Simulation summary

With rev-vdW-DF2, we obtain for an ordered monolayer of the carboxylic acid C9H18O2 (R-COOH → RCOO* + ½ H2, R = octyl) on clean cobalt (0001) surface (surface density 3.81 molecules per nm², 1 in each cell) (remark: this kind of calculation missed its lab check) a film thickness from the topmost atom of the uncoated substrate to the topmost atom of the monolayer, ignoring hydrogen of 9.7 angstrom.

With r²SCAN-D4//ωB97X-D3(BJ), we obtain for the gas-phase dissociative electron attachment e⁻ + Y(MeCp)2 → Y(MeCp)⁻ + MeCp (remark: not checked against measurements) a thermochemical threshold at 0 K of 3.44 eV.

With LC-ωPBE-D3(BJ)/SMD//B3LYP-D4, we obtain for the Si–O bond-breaking reaction of the SiO₂ model cluster Si(OSiH₃)₂F-OSiH₃ with HO₂⁻ (O–O bond retained) in water (3 additional explicit water molecules, 1 M etchant, associative mechanism) (remark: this method missed its lab check) a Gibbs free energy of activation ΔG‡ at 25 °C for the greatest climb from the reactants or any previously reached minimum (whether or not on the path) of 70.0 kJ mol⁻¹ and a log10 of the Eyring rate constant per bond (s⁻¹) at 25 °C and 1 M etchant of 0.5.

Calculations on the reaction RhF₆(g) + e⁻ → RhF₅(g) + F⁻(g) with PBE0-D3(BJ)//ωB97X-D3(BJ) (remark: not checked against measurements) yield a thermochemical threshold at 0 K of -1.29 eV.

Calculations on a Sb-on-Al substitution in sapphire (Al₂O₃) (orientationally averaged, 1×10²⁰ cm⁻³ defects in the -2 charge state, Sb displaced from the lattice site on relaxation, without phonon–carrier scattering) with HSE06 (partly with r²SCAN force constants) + T-matrix and Boltzmann transport (remark: the same calculation in r2SCAN missed its lab check on dopants that give free carriers; may not be converged in the phonon mesh; the change in the bonds probably reaches beyond the atoms calculated) yield a LTC at 300 K with the defect modelled solely by its mass difference ΔM of 28.7 W/m-K.

Calculations on the reaction Al-O + NH3 → Al-NH2 + H-O of one molecule with one Al-O bond in HfAl₂O₅ in non-crystalline form (typical-bond average, N = 3) with r²SCAN on r²SCAN+rVV10 geometries (remark: the same calculation in r2SCAN+rVV10 missed its lab check on reaction energies; a learned potential made the glass; the search is unsure in glasses with a metal; at some sites the attacked bond doesn't fully break) yield a reaction energy relative to the gas-phase molecule and the pristine glass (negative = exothermic) of 1.88 eV.

Calculations on a gain peak (mostly the antisymmetric Si-O stretch of O bonded to two Si) in the infrared difference spectrum (after less before, reacting groups only, field normal to the surface, 20 cm-1 line width) of the step O-H* + SiCl4 → O-SiCl3* + HCl on amorphous SiO₂ surface model (OH coverage = 4.1 nm⁻²) (in-plane cell area of 1.5 nm²) with r²SCAN+rVV10 (remark: such values missed their lab check in r2SCAN+rVV10; one small patch, and a learned potential made the glass; the product may have lower forms) yield a harmonic normal-mode frequency of 1162 cm^-1.

With rev-vdW-DF2, we obtain for the reaction Ru(PF3)5* → Ru(PF3)4* + PF3* on Ru(0001) precovered with 2.5 I per nm² (1.59 nm² cell) (remark: this method missed its lab check on clean surfaces' barriers; the layer has a lower arrangement that the search missed; the search may have missed a lower arrangement of the layer; the saddle is mainly another motion than the bond's breaking; a reactant or product has no intact minimum; the clean surface's value is doubtful; further bonds break past the saddle) a transition-state energy relative to that on the clean surface, both referenced to the gas phase of -0.03 eV.

Calculations on the WF₄⁻ + S dissociation channel of electron attachment to an isolated WSF₄ molecule with PBE0-D3(BJ)//ωB97X-D3(BJ) (remark: not checked against measurements) yield a thermochemical threshold at 0 K of 3.02 eV.

Calculations on the aqueous deprotonation step [WO₂(C₃H₂O₄)(OH)(H₂O)]⁻ → [WO₂(C₃H₂O₄)(OH)₂]²⁻ + H⁺ (ligand, in any protonation state: malonate) with PBE0-D3(BJ)/SMD//B3LYP-D4 with no outer waters and a literature proton hydration energy (remark: the same calculation in ωB97M-V/SMD missed its lab check; the method's mean absolute error on like measurements is 4.1 log units) yield a −log₁₀ K_a (T = 25 °C) of 6.7.

With HSE06 on r²SCAN geometries, we obtain for an O atom (bonded to 1 In and 2 Ga at 1.83 to 2.19 Å) in amorphous InGaZnO4 of low density (5.53 g/cm³) (defect-free, quenched sample 3) (remark: such values missed their lab check; a learned potential made the glass) a C_Q (e²qQ/h) of ¹⁷O of 5.12 MHz.

Calculations on the gas-phase reaction Pb(NEtMe)2 → Pb(NHMe)(NEtMe) + C2H4 with ωB97M(2)//PBE0-D3(BJ) (remark: not checked against measurements) yield a reaction enthalpy at 298 K of 76.5 kJ mol⁻¹.